Computed values

Task: estimate the r2SCAN result for InPdTi₂ [P4/mmm].
Answer: density of states at the Fermi level 0.66 per eV per atom

Task: estimate the r2SCAN result for PtTaSi [P6̄2m].
Answer: density of states at the Fermi level 0.52 per eV per atom

Task: estimate the r2SCAN result for GaIn₂Pd₅ [Pbam].
Answer: density of states at the Fermi level 0.38 per eV per atom

Q: What does r2SCAN give for Y₄SiCSb [Cmcm]?
A: The density of states at the Fermi level is 0.55 per eV per atom.

Q: What does r2SCAN give for Ga8Ge [Fmmm]?
A: The density of states at the Fermi level is 0.39 per eV per atom.

Q: What does r2SCAN give for Mg₅Sc₇ [Cm]?
A: The density of states at the Fermi level is 0.75 per eV per atom.

Task: estimate the r2SCAN result for Nb4Ru5Ir [P-1].
Answer: density of states at the Fermi level 0.58 per eV per atom

Task: estimate the r2SCAN result for AuAg₄La₅ [P4/mmm].
Answer: density of states at the Fermi level 0.77 per eV per atom